{"compound": "β-Si3N4(0001) with 6.0 OH and 6.0 NH per nm²", "system": "reaction O-H* + Ru(cymene)(chd) → O-Ru(cymene)(chd·H)* (Ru(cymene)(chd) = (1,3-cyclohexadiene)(p-cymene)ruthenium), 1.50 nm² cell", "method": "r2SCAN+rVV10", "remark": "the slab has a lower form", "d_TS(H–C) of the bond formed in the reaction [Å]": 1.13, "d_TS(Ru–O) of the bond formed in the reaction [Å]": 3.01, "O–H separation at the saddle point for the bond that breaks [Å]": 1.86, "lower bound on the imaginary frequency of the transition state [1/cm]": 250, "ΔE_ZPE of the transition state with respect to the isolated reactants [eV]": -0.01}
{"compound": "methylated amorphous SiO2 with 2.8 × 10¹⁴ Si-CH3/cm² and 1.4 × 10¹⁴ OH/cm² (SiOCH model)", "system": "reaction O-H* + HfCpCl3 → O-HfCl3* + CpH (HfCpCl3 = trichloro(cyclopentadienyl)hafnium), lateral cell area: 1.45 nm²", "method": "r2SCAN+rVV10", "remark": "one patch of a glass that a learned potential made; the slab may have a lower form", "d_TS(H–C) of the bond formed in the reaction [Å]": 1.37, "d_TS(Hf–O) of the bond formed in the reaction [Å]": 2.13, "O–H separation at the saddle point for the bond that breaks [Å]": 1.28, "lower bound on the imaginary frequency of the transition state [1/cm]": 1047}
{"compound": "hydroxylated m-ZrO2(-111) with 4.5 bridging OH/nm²", "system": "reaction O-H* + Hf(MeCp)2Me2 → O-Hf(MeCp)2Me* + CH4 (Hf(MeCp)2Me2 = dimethylbis(methylcyclopentadienyl)hafnium), lateral cell area: 1.33 nm²", "method": "r2SCAN+rVV10", "d_TS(H–C) of the bond formed in the reaction [Å]": 1.48, "d_TS(Hf–O) of the bond formed in the reaction [Å]": 2.15, "O–H separation at the saddle point for the bond that breaks [Å]": 1.14, "Hf–C separation at the saddle point for the bond that breaks [Å]": 2.63, "lower bound on the imaginary frequency of the transition state [1/cm]": 828, "ΔE_ZPE of the transition state with respect to the isolated reactants [eV]": -0.03}
{"compound": "2×1-reconstructed silicon (100) surface with each dimer capped by one NH2 and one H, every NH2 at the same end along the row", "system": "reaction N-H* + GaMe3 → N-GaMe2* + CH4 (first ligand exchange), periodic cell with a 1.18 nm² cross section", "method": "r2SCAN+rVV10", "TS bond length of the new H-C bond [Å]": 1.47, "TS bond length of the new Ga-N bond [Å]": 2.06, "saddle-point distance R(N···H) of the bond broken in the reaction [Å]": 1.27, "saddle-point distance R(Ga···C) of the bond broken in the reaction [Å]": 2.30, "TS imaginary frequency (lower bound) [1/cm]": 1321}
{"compound": "amorphous Ta2O5 with 4.7 OH/nm²", "system": "reaction O-H* + HfCpCl3 → O-HfCl3* + CpH (HfCpCl3 = trichloro(cyclopentadienyl)hafnium), lateral cell area: 1.27 nm²", "method": "r2SCAN+rVV10", "remark": "one patch of a glass that a learned potential made; other bonds change too; the slab has a lower form", "d_TS(H–C) of the bond formed in the reaction [Å]": 1.32, "d_TS(Hf–O) of the bond formed in the reaction [Å]": 2.01, "O–H separation at the saddle point for the bond that breaks [Å]": 1.32, "lower bound on the imaginary frequency of the transition state [1/cm]": 989}